DFT results

According to HSE06-D3(BJ)//r²SCAN+rVV10 with a ωB97M-V cluster correction, the reaction O-Al(iBu)2* → O-AlH(iBu)* + Me2C=CH2 (β-hydride elimination; following O-H* + Al(iBu)3 → O-Al(iBu)2* + isobutane; the grafted Al is bonded to one O and one OH of the surface) on hydroxylated α-cristobalite SiO₂(101) (single silanols, 4.9 OH/nm²) (1.63 nm² surface cell) (remark: not checked against measurements) has an energy of the separated products relative to the initial state of 2.05 eV, a reaction energy to the bound products, pre-desorption of 1.25 eV and a ΔE for desorption of the volatile product of 0.79 eV.
At the finite-field PBEsol level, those unreacted O-H bonds that were held in place (4 per cell) around the step OH* + aniline → NHPh* + H2O on OH-covered monoclinic HfO₂(1̄11) (2.3 terminal OH nm⁻², 2.3 bridging OH nm⁻²) (1.3 nm² supercell) (remark: not checked against measurements; the product may have lower forms; each bond is taken as a local mode) shows a post-reaction IR intensity summed over their stretching modes, with the field perpendicular to the surface of 72 km/mol.